First-principles data

Formula & Space group & Case & Functional & Remark & Result & lab value \\
\hline
YNi$_{2}$Al$_{2}$ & I4/mmm & - & PBEsol & - & formation enthalpy -0.59 eV per atom & - \\
(101) V$_{8}$Mo surface & I4/mmm & 11.3 Å film & HSE06 & - & DOS near E$_{F}$ (about ±0.2 eV) 0.874 states/eV per atom & - \\
Mg2Y3Au3In & Amm2 & (010) surface, 13.0 Å film & HSE06 & - & calculated band gap E$_{g}$ 0.00 eV & - \\
Sb$_{6}$STe$_{8}$ & Cm & - & LDA & - & hole effective mass (harmonic mean over directions) 0.198 m_0 & - \\
NiBi$_{2}$F$_{8}$ & C2/m & - & r2SCAN+rVV10 & not the ground state & average spacing between adjacent layers 4.030 Å & - \\
Mg2YPd & Cmcm & - & r²SCAN & - & lattice parameter a 4.184 Å; b-axis lattice constant 10.18 Å; length of lattice vector c 8.257 Å & - \\
Ni3Ti-type TiPd$_{3}$ & - & Li substitutional on Pd (site 2 of 2), 1 in 36 & PBEsol & - & DOS near E$_{F}$ (about ±0.4 eV) 0.550 states/eV per atom & - \\
Ca2Mn2CuNiAs4 & I212121 & - & PBEsol & - & volume per atom 17.1 Å³/atom & - \\
post-perovskite magnesium metagermanate & - & Hf substitutional on Mg, 1 in 6 & r²SCAN & - & lattice parameter a 3.108 Å; b-axis lattice constant 9.824 Å; length of lattice vector c 7.034 Å; mean dopant–neighbour distance over the 8 closest atoms 2.202 Å; atomic volume change ΔΩ/Ω$_{0}$ 15.12 % & - \\
GaAl$_{3}$As$_{3}$Sb & P3m1 & - & PBEsol & without LO-TO splitting & top zone-centre optical mode 370 cm⁻¹ & - \\
PdSnS4 & C2/m & neutral S interstitial, 36-atom cell, from the pure elements & optB88-vdW & doubtful: it includes the strain energy of another functional's geometry & formation enthalpy 1.86 eV & - \\
MgGa$_{2}$SiN$_{4}$ & I$\bar{4}$2m & - & MS0 & - & calculated maximum bandgap in the neighbourhood of the Fermi energy 3.186 eV; calculated energy gap between occupied and unoccupied states 3.186 eV & - \\
TiFe$_{3}$C & Pm$\bar{3}$m & neutral C vacancy, 35-atom cell & PBEsol & - & DOS near E$_{F}$ (about ±0.4 eV) 0.925 states/eV per atom & - \\
ZrSSe & P2/m & two-dimensional (2D) nanosheet, 1 layer & HISS & - & calculated minimum vertical band gap 1.760 eV; hole effective mass (harmonic mean over directions) 0.224 m_0 & - \\
Ca$_{2}$AuGa & P4/mmm & - & LDA & - & DOS near E$_{F}$ (about ±0.2 eV) 0.552 states/eV per atom & - \\
(11$\bar{2}$0) InAlPSb surface & R3m & 6.3 Å film & HSE06 & - & electron affinity (EA) 4.51 eV & - \\
(11$\bar{2}$0) RuPt surface & P$\bar{6}$m2 & 6.9 Å film & r²SCAN & - & DOS near E$_{F}$ (about ±0.2 eV) 1.438 states/eV per atom & - \\
La4Ir3Ga & Pmm2 & Pt substituting for Ir (site 2 of 3), 1 in 12 & MACE-MPA-0 (machine-learned potential) & - & energy of substitution -0.95 eV & - \\
Cu2Ge3O8 & C2/m & (100) surface, 9.6 Å film & r2SCAN+D3(BJ)-ATM & not the ground state & E$_{surf}$ 0.79 J/m2 & - \\
Cd$_{2}$HfTiO$_{6}$ & R3 & - & HSE06 & - & crystallographic density D$_{x}$ 7.275 g/cc; mean nearest-neighbor separation 2.015 Å; lattice parameter a 5.375 Å; length of lattice vector c 14.97 Å; mean bond length at the Hf site for 6-fold coordination 2.078 Å; mean bond length at the Ti site for 6-fold coordination 1.983 Å & - \\
MnTi2S4 & C2/m & - & r²SCAN & doubtful & DOS near E$_{F}$ (about ±0.2 eV) 0.294 states/eV per atom; degree of spin polarisation around E$_{F}$ -79.72 %; largest atomic spin magnetic moment 4.211 μ_B & - \\
(101) MgGa$_{2}$Te$_{4}$ surface & I$\bar{4}$2m & 21.4 Å film & PBEsol & - & ionization potential (IP) 5.24 eV & - \\
Al2S3 & I41md & - & r2SCAN+D4 & doubtful: it includes the strain energy of another functional's geometry & formation enthalpy -1.27 eV per atom & Al2S3 (P61): formation enthalpy = -172.9 kcal/mol (298 K, combustion microbomb calorimetry) \\
CoPtNi$_{2}$ & P4/mmm & - & SevenNet-0 (machine-learned potential) & - & Hill shear modulus 63.87 GPa; VRH-averaged elastic modulus E 174.0 GPa; second-order elastic constant C$_{11}$ 261.5 GPa; second-order elastic constant C$_{12}$ 195.0 GPa; second-order elastic constant C$_{13}$ 181.3 GPa; second-order elastic constant C$_{33}$ 253.3 GPa & - \\
TaNb$_{3}$Mo & P$\bar{1}$ & Bi substitutional on Ta, 1 in 6 & optB88-vdW & - & DOS near E$_{F}$ (about ±0.4 eV) 1.003 states/eV per atom & - \\
Ti$_{3}$WIr$_{2}$ & - & slab cut parallel to the (110) plane, about 9 Å thick ({110} on the underlying cubic axes) & r²SCAN & - & DOS near E$_{F}$ (about ±0.2 eV) 0.792 states/eV per atom & - \\
Zr$_{6}$S$_{3}$Se$_{8}$Cl & - & two-dimensional (2D) nanosheet, far pair & r²SCAN & doubtful & pair association energy (negative favors association) 0.282 eV & - \\
K$_{2}$CuVS$_{4}$ & Fddd & As substitutional on S, 1 in 16 & MS-PBEl & - & net spin magnetization integrated over the cell 1 μ_B; largest atomic spin magnetic moment 0.280 μ_B & - \\
BaZrSiO$_{5}$ & C2/c & neutral Ba on the Zr site, 32-atom cell & PBEsol & - & net spin magnetization integrated over the cell 2 μ_B; largest atomic spin magnetic moment 0.408 μ_B & - \\
GaB4P5 & R3m & neutral Li interstitial, 30-atom cell & r2SCAN-L & - & DOS near E$_{F}$ (about ±0.4 eV) 0.141 states/eV per atom & - \\
Ca$_{3}$MgN & Pm$\bar{3}$m & P substitutional on N, 1 in 7 & HSE06 & - & DOS near E$_{F}$ (about ±0.4 eV) 0.500 states/eV per atom & - \\
(010) GaAlB$_{2}$P$_{4}$ surface & Cm & 8.7 Å film & r2SCAN+D3(BJ)-ATM & - & ionization potential (IP) 5.60 eV & - \\